Simulation summary

| Crystal | Space group | Method | Remark | Electron effective mass [m_0] |
|---|---|---|---|---|
| Sc2InAl2N5 | R3m, #160 | r2SCAN meta-GGA | - | 0.52 |
| Cd2Sn2P3Sb | C2, #5 | mBJ | - | 0.08 |
| LaLuCu2O2Se2 | P4mm, #99 | WC | - | 0.20 |
| LuLiSTe | R-3m, #166 | DFT (PBEsol) | - | 0.72 |
| Cs2YSbTe4 | P2/m, #10 | HLE17 | doubtful | 0.34 |
| Cs3RbAs4H4 | P1 | r2SCAN meta-GGA | - | 0.46 |
| Li4OBrI | I4mm, #107 | DFT (PBEsol) | - | 0.41 |
| CsRbO2 | C2221 | DFT-LDA | - | 1.01 |